hybrid DFT (HSE06) predicts that interstitial H near the SiO2/Si(111) interface (on the a-SiO2 side, 0.1 Å from interface 1, bonds to Si: 2 at charge +1, 1 at charge -1) (remark: one site in one model; this method missed its lab check; includes rebonding) has a configuration-coordinate difference ΔQ between the +1 and -1 charge states of 5.9 amu^½ Å. HISS gives the Au–Ga complex (Au_Si–Ga_Si) in c-silicon (μ_tot(q = +1) = 1 μB, μ_tot(q = 0) = 2 μB) (remark: the spin is unsure) a configuration-coordinate difference ΔQ between the q = +1 and q = 0 equilibrium geometries of 1.87 amu^½ Å and a maximum displacement of any atom between the q = +1 and q = 0 geometries of 0.10 Å. DFT (r2SCAN) gives the Nb–H complex (Nb_Hf–H_i) in monoclinic hafnium oxide (μ_tot(q = 0) = 0 μB, μ_tot(q = -1) = 1 μB) a configuration-coordinate difference ΔQ between the q = 0 and q = -1 equilibrium geometries of 1.69 amu^½ Å and a maximum displacement of any atom between the q = 0 and q = -1 geometries of 0.16 Å. DD-r²SCAN predicts that Tc at the Al position in wurtzite aluminum nitride (μ_tot(q = +1) = 1 μB, μ_tot(q = 0) = 0 μB) has a configuration-coordinate difference ΔQ between the q = +1 and q = 0 equilibrium geometries of 1.31 amu^½ Å and a maximum displacement of any atom between the q = +1 and q = 0 geometries of 0.11 Å. hybrid DFT (HSE06) predicts that the Ga–vacancy complex (Ga_Si–v_Si) in 4H-silicon carbide (hk configuration on Si sites, total magnetic moment 3 μ_B for q = -2 and 2 μ_B for q = -3) (remark: the spin is unsure; the pair isn't bound at some charges) has a configuration-coordinate difference ΔQ between the q = -2 and q = -3 equilibrium geometries of 0.70 amu^½ Å and a maximum displacement of any atom between the q = -2 and q = -3 geometries of 0.05 Å. hybrid DFT (HSE06) predicts that N_O defect near the interface between amorphous HfO2 and the amorphous InGaZn4O7 beneath it (at a depth of 0.8 Å in amorphous InGaZn4O7 from interface 2, with 1 Hf, 1 In and 2 Zn nearest neighbors) (remark: one site in one model; the glass itself may hold the carrier; includes a wider rearrangement of the stack; not converged with the cell's size; this method missed its lab check; includes rebonding) has a configuration-coordinate difference ΔQ between the +4 and -1 charge states of 35.9 amu^½ Å. DFT (r2SCAN) gives Fe on Ga's site next to In on Ga's site in wurtzite GaN [P63mc] (net spin 5 μB at charge 0 and 4 μB at charge -1, in a metastable form at charge -1) (remark: one charge would lose its carrier to a band) a configuration-coordinate difference ΔQ between the q = 0 and q = -1 equilibrium geometries of 0.94 amu^½ Å and a maximum displacement of any atom between the q = 0 and q = -1 geometries of 0.07 Å. HISS predicts that a missing O atom in rock-salt magnesium oxide (μ_tot(q = +1) = 1 μB, μ_tot(q = 0) = 0 μB) has a configuration-coordinate difference ΔQ between the q = +1 and q = 0 equilibrium geometries of 1.33 amu^½ Å and a maximum displacement of any atom between the q = +1 and q = 0 geometries of 0.09 Å. hybrid DFT (HSE06) predicts that interstitial H atom in the vicinity of the a-Al2O3/a-Si3N4 interface (depth of 0.5 Å in amorphous Al2O3 from interface 2, 1 O neighbor(s) in charge state +1, 2 Al neighbor(s) in charge state -1) (remark: one site in one model; a metastable level; the H stays a proton, with its electrons on the stack's own atoms; its depth differs with its charge; this method missed its lab check; includes rebonding) has a configuration-coordinate difference ΔQ between the 0 and -1 charge states of 3.2 amu^½ Å. DD-r²SCAN gives Mg at the B position in cubic boron nitride (μ_tot(q = 0) = 1 μB, μ_tot(q = -1) = 0 μB) a configuration-coordinate difference ΔQ between the q = 0 and q = -1 equilibrium geometries of 0.52 amu^½ Å and a maximum displacement of any atom between the q = 0 and q = -1 geometries of 0.08 Å. HISS predicts that Re on Ti's site in tetragonal SrTiO3 [I4/mcm] (net spin 0 μB at charge +3 and 1 μB at charge +2) (remark: depends on the cell's size; may include a distortion of the host itself) has a configuration-coordinate difference ΔQ between the q = +3 and q = +2 equilibrium geometries of 1.63 amu^½ Å and a maximum displacement of any atom between the q = +3 and q = +2 geometries of 0.09 Å. DFT (r2SCAN) predicts that Be at the Al position in α-alumina (μ_tot(q = +2) = 3 μB, μ_tot(q = +1) = 2 μB) (remark: the spin is unsure; one charge would lose its carrier to a band) has a configuration-coordinate difference ΔQ between the q = +2 and q = +1 equilibrium geometries of 1.03 amu^½ Å and a maximum displacement of any atom between the q = +2 and q = +1 geometries of 0.11 Å. DFT (r2SCAN) predicts that the Sn–H complex (Sn_C–H_i) in diamond (carbon) (μ_tot(q = 0) = 1 μB, μ_tot(q = -1) = 0 μB) (remark: the pair isn't bound at some charges) has a configuration-coordinate difference ΔQ between the q = 0 and q = -1 equilibrium geometries of 0.78 amu^½ Å and a maximum displacement of any atom between the q = 0 and q = -1 geometries of 0.21 Å. HISS gives Co on Ti's site in rutile TiO2 [P42/mnm] (net spin 1 μB at charge 0 and 2 μB at charge -1, in a metastable form at charge -1) (remark: the same atoms are lower as another defect; depends on the cell's size) a configuration-coordinate difference ΔQ between the q = 0 and q = -1 equilibrium geometries of 2.17 amu^½ Å and a maximum displacement of any atom between the q = 0 and q = -1 geometries of 0.19 Å. HISS gives the S–Sn complex (S_O–Sn_Si) in low quartz (silica) (net magnetization 0 μB (q = +2), 1 μB (q = +1), metastable geometry for q = +1) (remark: it has rearranged away from the named sites; one charge is never the lowest (negative U)) a configuration-coordinate difference ΔQ between the q = +2 and q = +1 equilibrium geometries of 8.74 amu^½ Å and a maximum displacement of any atom between the q = +2 and q = +1 geometries of 0.78 Å. DFT (r2SCAN) predicts that the Al–C complex (Al_Si–C_Si) in β-silicon nitride [P63/m, hexagonal] (net magnetization 1 μB (q = 0), 0 μB (q = -1), metastable geometry for q = -1) has a configuration-coordinate difference ΔQ between the q = 0 and q = -1 equilibrium geometries of 1.25 amu^½ Å and a maximum displacement of any atom between the q = 0 and q = -1 geometries of 0.15 Å. DFT (r2SCAN) predicts that the Al–Li complex (Al_Ga–Li_Zn) in IGZO [P2/m, monoclinic] (no cation disorder, net spin moment per supercell 1 μB in charge state 0 and 0 μB in charge state -1) (remark: the pair isn't bound at some charges; depends on the cell's size) has a configuration-coordinate difference ΔQ between the q = 0 and q = -1 equilibrium geometries of 0.58 amu^½ Å and a maximum displacement of any atom between the q = 0 and q = -1 geometries of 0.04 Å. hybrid DFT (HSE06) gives S at the O position in ordered Hf0.5Zr0.5O2 [Pc, monoclinic] (O site, 2 Hf + 1 Zr neighbours at a mean 2.11 Å, net moment 0 μB at charge +4 and 1 μB at charge +3, metastable form at charge +4) (remark: it has rearranged away from the named sites; one charge is never the lowest (negative U)) a configuration-coordinate difference ΔQ between the q = +4 and q = +3 equilibrium geometries of 3.69 amu^½ Å and a maximum displacement of any atom between the q = +4 and q = +3 geometries of 0.26 Å. DD-r²SCAN gives a vacancy of Ga in zinc-blende GaSb [F-43m] (net spin 1 μB at charge -2 and 0 μB at charge -3) (remark: depends on the cell's size) a configuration-coordinate difference ΔQ between the q = -2 and q = -3 equilibrium geometries of 2.27 amu^½ Å and a maximum displacement of any atom between the q = -2 and q = -3 geometries of 0.09 Å. hybrid DFT (HSE06) predicts that Mo on Ga's site in beta-Ga2O3 [C2/m] (on the Ga site with 6 O neighbours at a mean 2.00 Å, net spin 2 μB at charge +1 and 3 μB at charge 0) has a configuration-coordinate difference ΔQ between the q = +1 and q = 0 equilibrium geometries of 1.46 amu^½ Å and a maximum displacement of any atom between the q = +1 and q = 0 geometries of 0.11 Å. hybrid DFT (HSE06) predicts that vanadium at the Sn position in tetragonal rutile tin dioxide (μ_tot(q = +1) = 0 μB, μ_tot(q = 0) = 1 μB) has a configuration-coordinate difference ΔQ between the q = +1 and q = 0 equilibrium geometries of 2.72 amu^½ Å and a maximum displacement of any atom between the q = +1 and q = 0 geometries of 0.14 Å. hybrid DFT (HSE06) predicts that interstitial C near the nitrided SiO2/4H-SiC(11-20) interface (amorphous SiO2 side of interface 2, depth 5.3 Å, bound to 1 O and 1 Si in the +2 charge state, 1 O and 2 Si in the -1 state) (remark: one site in one model; includes a wider rearrangement of the stack; this method missed its lab check; includes rebonding) has a configuration-coordinate difference ΔQ between the +2 and 0 charge states of 9.8 amu^½ Å. hybrid DFT (HSE06) predicts that interstitial O near the interface of SiO2 on Si0.5Ge0.5(001) strained to Si (d = 0.1 Å from interface 1 into Si0.5Ge0.5, q = 0: 2 Si neighbours, q = -2: 2 Si neighbours) (remark: one site in one model; one charge is only metastable; its rebonding leaves an atom further out short of a bond; this method missed its lab check; includes rebonding) has a configuration-coordinate difference ΔQ between the 0 and -2 charge states of 16.1 amu^½ Å. hybrid DFT (HSE06) gives interstitial O near the interface of amorphous Al2O3 on amorphous InGaZnO4 (3.0 Å into the amorphous InGaZnO4 from interface 2, bonded to 1 In + 1 O + 1 Zn at charge 0, bonded to 1 Al + 2 In + 1 Zn at charge -2) (remark: one site in one model; a metastable level; the glass itself may hold the carrier; not converged with the cell's size; its depth differs with its charge; this method missed its lab check; includes rebonding) a configuration-coordinate difference ΔQ between the 0 and -1 charge states of 21.0 amu^½ Å.